Computed values

Within r²SCAN+rVV10, the (010) surface of HfTi2Ge [Cmcm] is found to have a work function Φ of 3.12 eV.
Within r2SCAN, the (010) Mn5Ga surface [Cmmm] (remark: on the Mn side of (010), nearest to Mn) is found to have a r2SCAN E_act for H2O_ads dissociation of 0.30 eV and an energy of the H2O dissociation transition state with the r2SCAN functional of -0.247 eV.